{"formula": "rutile TiO2", "sg": "P42/mnm", "case": "Ru on Ti's site, charge 0, spin 1, about D2h symmetry", "xc": "HSE06", "combined contribution of all oxygen atoms to the net spin magnetisation [electrons]": 0.45, "combined contribution of all ruthenium atoms to the net spin magnetisation [electrons]": 1.51, "combined contribution of all titanium atoms to the net spin magnetisation [electrons]": 0.03}